Simulation summary

intermetallic Sr4Ca3(110) slab (I4/mmm), thickness t = 9.7 Å / r²SCAN / surface energy σ: 0.42 J/m^2